At the HSE06 level, Li6NbPS8 (P-42m) shows a calculated smallest direct band-gap energy E_g,dir of 3.17 eV.
According to r2SCAN+rVV10, Mn3CrO8 (P-3m1) has a calculated E_g of 0.20 eV.